First-principles data

Task: estimate the PBE result for a PtNi2(010) slab [#11] (5.3 Å thick film).
Answer: surface energy per unit area 2.1 J/m²

Q: What does PBE give for a V(Ge)^{×} center (site 1 of 5) in Ge5Si9 [#1] (28-atom supercell, Ge-rich conditions)?
A: The energy of formation is 3.3 eV.

Q: What does SCAN give for SiGeN2O [Cc]?
A: The average electron effective mass is 0.42 m_0.

Q: What does PBEsol give for a hcp Mn(0001) slab [#194] (8.0 Å thick film) (remark: doubtful)?
A: The theoretical band gap is 0.0 eV.
As measured, bulk Mn (β, P4132) has a band gap of 0 eV (metallic, no gap).

Q: What does PET-OMat-S (machine-learned potential) give for the (10-10) surface of Li6AgZn [R-3m] (3.9 Å film)?
A: The surface energy per unit area is 0.6 J/m².

Q: What does MACE-MPA-0 (machine-learned potential) give for a neutral Li-on-Co antisite in LiSr2CoN2 [P42/mnm] (24-atom cell, from the pure elements)?
A: The energy of formation is 0.0 eV.

Task: estimate the PBE result for the (11-20) surface of Ga5PAs4 [R3m] (6.0 Å film).
Answer: ionization potential 5.1 eV

Q: What does revPBE give for a fcc Rh(111) slab (15.3 Å thick film) (remark: doubtful: the k-mesh, or the interpolation on it, may be too coarse)?
A: The average DOS within approximately ±0.2 eV of the Fermi level is 1.403 states/eV per atom.

Q: What does PBE give for the (110) surface of orthorhombic tridymite (SiO2) [C2221] (8.7 Å film)?
A: The ionization potential is 8.3 eV.
When SiO2 (amorphous) is measured, the ionisation energy is 9.4 eV.

Q: What does PBE+D3(BJ) give for a Zn(In) center (site 2 of 4) in In4Se3S [#156] (1 out of 16) (remark: doubtful)?
A: The net spin magnetisation per cell is 0.177 μ_B and the maximum local spin moment is 0.013 μ_B.

Task: estimate the SevenNet-l3i5 (machine-learned potential) result for MnCoBi3Sb [#6] (remark: doubtful: it relaxed to a cell whose proportions differ from the given one's by over 8%).
Answer: cell volume per atom 24 Å^3/atom

Q: What does LDA give for BiSbAs2SeTe5 [#8] (remark: doubtful: it includes the strain energy of another functional's geometry)?
A: The energy of mixing ΔE_mix (reference states: BiSb3SeTe5 and BiAs3SeTe5, both in space group Cm) is 20.27 meV per atom.